Simulation summary

* Ca₂ZnO₃ [Cmc2₁, #36]: HSE06 E_f -2.43 eV per atom
* Zr₁₂Al₁₂C₄S [R3m, #160], nonmagnetic calculation: r2SCAN V/N 16.9 Å³/atom